OsAl2 (space group I4/mmm) (-1.6% biaxial strain in the (001) plane) was studied in PBEsol (remark: without LO-TO splitting), where its highest phonon wavenumber at q = 0 (without LO–TO splitting) equals 468 cm-1.

InGa₂PAs₂ (space group Imm2) was studied in GFN1-xTB (tight binding), where its volume per atom equals 24.0 Å³ per atom.

Within HSE06, Na₂Sr₆BiSbO₁₂ (space group R3̄) is found to have a calculated smallest direct gap of 3.653 eV.

Within rev-vdW-DF2, AuO2 (space group Cmcm) (+3% biaxial strain in the (001) plane) is found to have an electronic density of states near the Fermi level (within about 0.2 eV) of 0.766 states/eV per atom.

Sc₂InYN₄ (space group Cmmm) was studied in PBE, where its me* equals 0.30 m_0.

PdMoTe₄ (space group P3̄m1) (under 1.5 GPa) was studied in r2SCAN, where its calculated electronic band gap equals 0.00 eV.

Within PBEsol, Cu2CdSiO4 (space group P-3m1) is found to have a crystallographic density Dx of 5.862 g/cm^3, an average nearest-neighbour interatomic distance of 1.883 Å, a cell parameter a of 3.026 Å, a unit cell dimension c of 11.85 Å and an average of the 6 shortest interatomic distances from the Cd site of 2.217 Å.

In4TeSe2S (space group P3m1) was studied in PBE0@PBE, where its calculated electronic band gap equals 1.57 eV.